Calculated properties

Ba1 Cu2 O2 [I4_1/amd] | MACE-MPA-0 (machine-learned potential) (remark: without LO-TO splitting) | highest Γ-point phonon frequency: 564 cm-1
Al1 Si1 [P2_1/m] | r2SCAN-L (remark: doubtful: it includes the strain energy of another functional's geometry) | formation energy per atom: 0.28 eV/atom
Cd3MgS2Se2 [P3m1] | PET-OMat-S (machine-learned potential) | B_0: 49 GPa
Be1 Cd2 S4 Zn1 [P-42m] | r²SCAN | volume per atom: 20.8 Å3/atom